Simulation summary

formula  symmetry  theory  incompressibility [GPa]
La3Ni4Si2  C2/m  SevenNet-0 (machine-learned potential)  65
ordered Cs₂Zn₀.₅Cd₀.₅SbH  Pm, #6  PBEsol  14
ordered Ba₁.₅Sr₀.₅Sb₂O₇  Amm2, #38  MACE-MPA-0 (machine-learned potential)  102
Ta3WMo2  P4/mmm  SevenNet-0 (machine-learned potential)  239
LaBrI2  Cmcm  rVV10  22
Sc2ZrN3  P-3m1  PET-MAD-S 1.6 (machine-learned potential)  209
Au₃Mg₄As  R3̄m, #166  PET-MAD-S 1.6 (machine-learned potential)  71
YHfPt4Ga2  P-6m2  PET-OMat-S (machine-learned potential)  147